Calculations on Zn3O2F2 (space group #216) with DFT-HSE06 yield a mean atomic volume of 11.7 Å3/atom.

Calculations on a (01-12)-oriented surface of SrZr2N3 (space group #164) with DFT-r2SCAN yield a work function of 1.63 eV.

With r2SCAN+rVV10, we obtain for RhPt2 (space group Cmcm) a formation enthalpy of -0.02 eV/atom.

Calculations on CsNb2AsS2 (space group P-6m2) with r2SCAN+rVV10 yield a shear modulus of 49 GPa and an elastic modulus (E) of 126 GPa.

With r2SCAN+rVV10, we obtain for Sr3RhZn2 (space group #62) a mean atomic volume of 29.5 Å3/atom.

Calculations on SrCu2O2 (space group I41/amd) with r2SCAN+rVV10 yield a mean atomic volume of 14.3 Å3/atom.

Calculations on NaMg4Nb4WRu2 (space group #123) with DFT-r2SCAN yield a mean atomic volume of 19.2 Å3/atom.

Calculations on YBe2F7 (space group #205) with DFT-PBEsol yield a shear modulus of 21 GPa and an elastic modulus (E) of 56 GPa.